DFT results

When Bi4Ca4O8IBr3 (Cm, no. 8) is calculated with MACE-MPA-0+D3(BJ) (machine-learned potential), the VRH shear modulus G is 16.90 GPa, the modulus of elasticity (Hill average) is 45.67 GPa, the maximum phonon frequency at Γ (simulation cell) is 556.4 cm⁻¹, the energy relative to the composition-weighted average of CaBiO2I and CaBiO2Br in their Cmcm forms is 4.430 meV atom⁻¹, the VRH Poisson's ratio is 0.352 and the longitudinal wave velocity of the polycrystalline aggregate is 3.488 km/s. We ran rVV10 on PtTeSe4 (P-1) and found that its VRH shear modulus G is 14.09 GPa, its modulus of elasticity (Hill average) is 37.56 GPa and its VRH Poisson's ratio is 0.333. When TaSiGe (P3112) is calculated with PET-OMat-S (machine-learned potential), the VRH shear modulus G is 108.7 GPa, the modulus of elasticity (Hill average) is 267.6 GPa, the energy relative to the composition-weighted average of TaSi2 and TaGe2 in their P6422 forms is 30.41 meV atom⁻¹, the VRH Poisson's ratio is 0.232, the longitudinal wave velocity of the polycrystalline aggregate is 5.572 km/s and the polycrystalline shear wave velocity is 3.293 km/s. When Hg2Cd3S3Se2 (C2, no. 5) is calculated with PET-MAD-S 1.6 (machine-learned potential), the VRH shear modulus G is 13.97 GPa, the modulus of elasticity (Hill average) is 38.53 GPa, the VRH Poisson's ratio is 0.379, the longitudinal wave velocity of the polycrystalline aggregate is 3.427 km/s, the polycrystalline shear wave velocity is 1.514 km/s and the ΘD (elastic) is 169.5 K. When Ni2Ru2CoRh (Cm, no. 8) is calculated with SevenNet-0 (machine-learned potential), the VRH shear modulus G is 52.46 GPa, the modulus of elasticity (Hill average) is 146.5 GPa, the maximum phonon frequency at Γ (simulation cell) is 251.7 cm⁻¹, the energy relative to the composition-weighted average of RhCo3Ni2 and RhRu3Ni2 in their Amm2 forms is 7.219 meV atom⁻¹, the VRH Poisson's ratio is 0.396 and the longitudinal wave velocity of the polycrystalline aggregate is 5.348 km/s. When Ni12TiSb3 (P4/mmm, no. 123) is calculated with SevenNet-l3i5 (machine-learned potential), the VRH shear modulus G is 59.56 GPa, the modulus of elasticity (Hill average) is 160.6 GPa, the C11 is 241.8 GPa, the C12 is 138.1 GPa, the C13 is 147.2 GPa and the C33 is 235.4 GPa. When Zn2Au2Pd5 (C2/m, no. 12) is calculated with PET-OMAD-S (machine-learned potential), the VRH shear modulus G is 48.81 GPa, the modulus of elasticity (Hill average) is 133.5 GPa, the VRH Poisson's ratio is 0.367, the longitudinal wave velocity of the polycrystalline aggregate is 4.197 km/s, the polycrystalline shear wave velocity is 1.923 km/s and the ΘD (elastic) is 262.9 K. We ran MACE-MPA-0 (machine-learned potential) on AuSrP (Pmmm, no. 47) and found that its VRH shear modulus G is 26.11 GPa, its modulus of elasticity (Hill average) is 68.24 GPa and its VRH Poisson's ratio is 0.307.